PBEsol gives a sheet of ordered Hf0.5Ti0.5PtSe4 (C2) (1 ML) (remark: doubtful: the result may have an error that comes from the set-up or the analysis) an ionisation energy of 5.44 eV.

rev-vdW-DF2 gives the (11-20) surface of WTiSi2C4 (P3m1) (7.9 Å film) an E_vac − EF of 4.49 eV.